DFT results

With HSE06+SOC, we obtain for CB electrons in NASICON-type PbTi4(PO4)6 (remark: The electrons are so heavy that they may hop rather than move in bands, which the calculation assumes) a Seebeck coefficient α for a doping density of 1e+18/cm³ at 900 K of -909 μV K⁻¹, a Seebeck coefficient α for a doping density of 1e+19/cm³ at 900 K of -710 μV K⁻¹, a Seebeck coefficient α for a doping density of 1e+20/cm³ at 900 K of -512 μV K⁻¹ and a Seebeck coefficient α for a doping density of 1e+21/cm³ at 900 K of -313 μV K⁻¹.
Calculations on CB electrons in orthorhombic ordered Mg0.5Zn0.5O in Pmc2_1, No. 26 with HSE06+SOC yield a Seebeck coefficient α for a doping density of 1e+18/cm³ at 900 K of -490 μV K⁻¹, a Seebeck coefficient α for a doping density of 1e+19/cm³ at 900 K of -295 μV K⁻¹ and a Seebeck coefficient α for a doping density of 1e+20/cm³ at 900 K of -122 μV K⁻¹.
Calculations on hole-type charge carriers in tetragonal ordered Mg0.5Cd0.5Te in P-4m2, No. 115 with HSE06+SOC yield a Seebeck coefficient α for a doping density of 1e+18/cm³ at 900 K of 660 μV K⁻¹, a Seebeck coefficient α for a doping density of 1e+19/cm³ at 900 K of 463 μV K⁻¹, a Seebeck coefficient α for a doping density of 1e+20/cm³ at 900 K of 270 μV K⁻¹ and a Seebeck coefficient α for a doping density of 1e+21/cm³ at 900 K of 112 μV K⁻¹.
With r2SCAN+SOC, we obtain for hole-type charge carriers in rhombohedral InAsF6 in R-3, No. 148 (remark: The holes are so heavy that they may hop rather than move in bands, which the calculation assumes) a Seebeck coefficient α for a doping density of 1e+18/cm³ at 900 K of 860 μV K⁻¹, a Seebeck coefficient α for a doping density of 1e+19/cm³ at 900 K of 662 μV K⁻¹, a Seebeck coefficient α for a doping density of 1e+20/cm³ at 900 K of 463 μV K⁻¹ and a Seebeck coefficient α for a doping density of 1e+21/cm³ at 900 K of 263 μV K⁻¹.
Calculations on hole-type charge carriers in orthorhombic Ba2TiS4 in Pnma, No. 62 with HSE06+SOC yield a Seebeck coefficient α for a doping density of 1e+18/cm³ at 900 K of 741 μV K⁻¹, a Seebeck coefficient α for a doping density of 1e+19/cm³ at 900 K of 542 μV K⁻¹, a Seebeck coefficient α for a doping density of 1e+20/cm³ at 900 K of 346 μV K⁻¹ and a Seebeck coefficient α for a doping density of 1e+21/cm³ at 900 K of 160 μV K⁻¹.
With r2SCAN+SOC, we obtain for hole-type charge carriers in trigonal lead metaantimonate in P-31m, No. 162 a Seebeck coefficient α for a doping density of 1e+18/cm³ at 900 K of 679 μV K⁻¹, a Seebeck coefficient α for a doping density of 1e+19/cm³ at 900 K of 481 μV K⁻¹, a Seebeck coefficient α for a doping density of 1e+20/cm³ at 900 K of 289 μV K⁻¹ and a Seebeck coefficient α for a doping density of 1e+21/cm³ at 900 K of 136 μV K⁻¹.
Calculations on CB electrons in cubic Ba2PrSbO6 in Fm-3m, No. 225 with r2SCAN+SOC yield a Seebeck coefficient α for a doping density of 1e+18/cm³ at 900 K of -631 μV K⁻¹, a Seebeck coefficient α for a doping density of 1e+19/cm³ at 900 K of -436 μV K⁻¹, a Seebeck coefficient α for a doping density of 1e+20/cm³ at 900 K of -263 μV K⁻¹ and a Seebeck coefficient α for a doping density of 1e+21/cm³ at 900 K of -128 μV K⁻¹.
Calculations on hole-type charge carriers in trigonal PbBAsO5 in P3_1, No. 144 with HSE06+SOC yield a Seebeck coefficient α for a doping density of 1e+18/cm³ at 900 K of 782 μV K⁻¹, a Seebeck coefficient α for a doping density of 1e+19/cm³ at 900 K of 584 μV K⁻¹, a Seebeck coefficient α for a doping density of 1e+20/cm³ at 900 K of 386 μV K⁻¹ and a Seebeck coefficient α for a doping density of 1e+21/cm³ at 900 K of 190 μV K⁻¹.
Calculations on electrons in Ca3BiAs in Pmmn with HSE06+SOC yield a Seebeck coefficient α for a doping density of 1e+18/cm³ at 900 K of -540 μV K⁻¹, a Seebeck coefficient α for a doping density of 1e+19/cm³ at 900 K of -491 μV K⁻¹, a Seebeck coefficient α for a doping density of 1e+20/cm³ at 900 K of -300 μV K⁻¹ and a Seebeck coefficient α for a doping density of 1e+21/cm³ at 900 K of -125 μV K⁻¹.
Calculations on hole-type charge carriers in monoclinic ordered In0.75Ga0.25N in Cm, No. 8 with HSE06+SOC yield a Seebeck coefficient α for a doping density of 1e+18/cm³ at 900 K of 691 μV K⁻¹, a Seebeck coefficient α for a doping density of 1e+19/cm³ at 900 K of 556 μV K⁻¹, a Seebeck coefficient α for a doping density of 1e+20/cm³ at 900 K of 362 μV K⁻¹ and a Seebeck coefficient α for a doping density of 1e+21/cm³ at 900 K of 184 μV K⁻¹.
With r2SCAN+SOC, we obtain for CB electrons in tetragonal ordered CdSe0.5S0.5 in I-42d, No. 122 a Seebeck coefficient α for a doping density of 1e+18/cm³ at 900 K of -381 μV K⁻¹, a Seebeck coefficient α for a doping density of 1e+19/cm³ at 900 K of -195 μV K⁻¹ and a Seebeck coefficient α for a doping density of 1e+20/cm³ at 900 K of -69 μV K⁻¹.
With r2SCAN+SOC, we obtain for CB electrons in rhombohedral platinum disulfide in R-3m, No. 166 (remark: The undoped crystal's own electrons and holes change the coefficient by 10 μV/K or more up to 10¹⁸ per cm³ at 900 K, and the second set's often at heavier doping and lower temperature too. Those values hang on the gap, and on giving electrons and holes the same relaxation time. r2SCAN usually makes a gap too narrow. HSE06 gives these bands a gap of 1.77 eV) a Seebeck coefficient α for a doping density of 1e+18/cm³ at 900 K of -670 μV K⁻¹, a Seebeck coefficient α for a doping density of 1e+19/cm³ at 900 K of -558 μV K⁻¹, a Seebeck coefficient α for a doping density of 1e+20/cm³ at 900 K of -363 μV K⁻¹ and a Seebeck coefficient α for a doping density of 1e+21/cm³ at 900 K of -179 μV K⁻¹.
With r2SCAN+SOC, we obtain for electrons in LiBa4CuO4(CO3)2 in I-42m a Seebeck coefficient α for a doping density of 1e+18/cm³ at 900 K of -709 μV K⁻¹, a Seebeck coefficient α for a doping density of 1e+19/cm³ at 900 K of -518 μV K⁻¹, a Seebeck coefficient α for a doping density of 1e+20/cm³ at 900 K of -320 μV K⁻¹ and a Seebeck coefficient α for a doping density of 1e+21/cm³ at 900 K of -123 μV K⁻¹.
With r2SCAN+SOC, we obtain for electrons in thortveitite-type In2Ge2O7 in C2/m a Seebeck coefficient α for a doping density of 1e+18/cm³ at 900 K of -470 μV K⁻¹, a Seebeck coefficient α for a doping density of 1e+19/cm³ at 900 K of -275 μV K⁻¹ and a Seebeck coefficient α for a doping density of 1e+20/cm³ at 900 K of -109 μV K⁻¹.
With HSE06+SOC, we obtain for CB electrons in rhombohedral GeAs2Se4 in R-3m, No. 166 a Seebeck coefficient α for a doping density of 1e+18/cm³ at 900 K of -250 μV K⁻¹, a Seebeck coefficient α for a doping density of 1e+19/cm³ at 900 K of -410 μV K⁻¹, a Seebeck coefficient α for a doping density of 1e+20/cm³ at 900 K of -249 μV K⁻¹ and a Seebeck coefficient α for a doping density of 1e+21/cm³ at 900 K of -135 μV K⁻¹.
Calculations on CB electrons in orthorhombic CuHg2AlTe4 in Pmn2_1, No. 31 with HSE06+SOC yield a Seebeck coefficient α for a doping density of 1e+18/cm³ at 900 K of -342 μV K⁻¹, a Seebeck coefficient α for a doping density of 1e+19/cm³ at 900 K of -177 μV K⁻¹ and a Seebeck coefficient α for a doping density of 1e+20/cm³ at 900 K of -123 μV K⁻¹.
Calculations on hole-type charge carriers in hexagonal NaBeSb in P6_3/mmc, No. 194 with HSE06+SOC yield a Seebeck coefficient α for a doping density of 1e+18/cm³ at 900 K of 578 μV K⁻¹, a Seebeck coefficient α for a doping density of 1e+19/cm³ at 900 K of 384 μV K⁻¹, a Seebeck coefficient α for a doping density of 1e+20/cm³ at 900 K of 201 μV K⁻¹ and a Seebeck coefficient α for a doping density of 1e+21/cm³ at 900 K of 100 μV K⁻¹.
With HSE06+SOC, we obtain for holes in InF3 in Pm-3m a Seebeck coefficient α for a doping density of 1e+18/cm³ at 900 K of 821 μV K⁻¹, a Seebeck coefficient α for a doping density of 1e+19/cm³ at 900 K of 623 μV K⁻¹, a Seebeck coefficient α for a doping density of 1e+20/cm³ at 900 K of 425 μV K⁻¹ and a Seebeck coefficient α for a doping density of 1e+21/cm³ at 900 K of 234 μV K⁻¹.
With HSE06+SOC, we obtain for CB electrons in monoclinic ordered SrSe0.2S0.8 in C2/m, No. 12 a Seebeck coefficient α for a doping density of 1e+18/cm³ at 900 K of -635 μV K⁻¹, a Seebeck coefficient α for a doping density of 1e+19/cm³ at 900 K of -437 μV K⁻¹, a Seebeck coefficient α for a doping density of 1e+20/cm³ at 900 K of -244 μV K⁻¹ and a Seebeck coefficient α for a doping density of 1e+21/cm³ at 900 K of -80 μV K⁻¹.
Calculations on hole-type charge carriers in cubic ordered ZnTe0.25Se0.75 in P-43m, No. 215 with HSE06+SOC yield a Seebeck coefficient α for a doping density of 1e+18/cm³ at 900 K of 642 μV K⁻¹, a Seebeck coefficient α for a doping density of 1e+19/cm³ at 900 K of 444 μV K⁻¹, a Seebeck coefficient α for a doping density of 1e+20/cm³ at 900 K of 254 μV K⁻¹ and a Seebeck coefficient α for a doping density of 1e+21/cm³ at 900 K of 109 μV K⁻¹.
With HSE06+SOC, we obtain for CB electrons in NASICON-type SrZr4(PO4)6 (remark: The electrons are so heavy that they may hop rather than move in bands, which the calculation assumes) a Seebeck coefficient α for a doping density of 1e+18/cm³ at 900 K of -799 μV K⁻¹, a Seebeck coefficient α for a doping density of 1e+19/cm³ at 900 K of -600 μV K⁻¹, a Seebeck coefficient α for a doping density of 1e+20/cm³ at 900 K of -402 μV K⁻¹ and a Seebeck coefficient α for a doping density of 1e+21/cm³ at 900 K of -204 μV K⁻¹.
Calculations on hole-type charge carriers in orthorhombic ordered In0.5Ga0.5N in Pmc2_1, No. 26 with r2SCAN+SOC (remark: The undoped crystal's own electrons and holes change the coefficient by 10 μV/K or more up to 10¹⁸ per cm³ at 900 K, and the second set's often at heavier doping and lower temperature too. Those values hang on the gap, and on giving electrons and holes the same relaxation time. r2SCAN usually makes a gap too narrow. HSE06 gives these bands a gap of 1.60 eV) yield a Seebeck coefficient α for a doping density of 1e+18/cm³ at 900 K of 434 μV K⁻¹, a Seebeck coefficient α for a doping density of 1e+19/cm³ at 900 K of 527 μV K⁻¹, a Seebeck coefficient α for a doping density of 1e+20/cm³ at 900 K of 339 μV K⁻¹ and a Seebeck coefficient α for a doping density of 1e+21/cm³ at 900 K of 176 μV K⁻¹.
Calculations on CB electrons in trigonal ordered CdTe0.8Se0.2 in P3m1, No. 156 with r2SCAN+SOC (remark: The undoped crystal's own electrons and holes change the coefficient by 10 μV/K or more up to 10¹⁸ per cm³ at 900 K, and the second set's often at heavier doping and lower temperature too. Those values hang on the gap, and on giving electrons and holes the same relaxation time. r2SCAN usually makes a gap too narrow. HSE06 gives these bands a gap of 0.89 eV) yield a Seebeck coefficient α for a doping density of 1e+18/cm³ at 900 K of -303 μV K⁻¹, a Seebeck coefficient α for a doping density of 1e+19/cm³ at 900 K of -177 μV K⁻¹ and a Seebeck coefficient α for a doping density of 1e+20/cm³ at 900 K of -59 μV K⁻¹.
With HSE06+SOC, we obtain for holes in BaYGe4N7 in P63mc a Seebeck coefficient α for a doping density of 1e+18/cm³ at 900 K of 796 μV K⁻¹, a Seebeck coefficient α for a doping density of 1e+19/cm³ at 900 K of 598 μV K⁻¹, a Seebeck coefficient α for a doping density of 1e+20/cm³ at 900 K of 399 μV K⁻¹ and a Seebeck coefficient α for a doping density of 1e+21/cm³ at 900 K of 200 μV K⁻¹.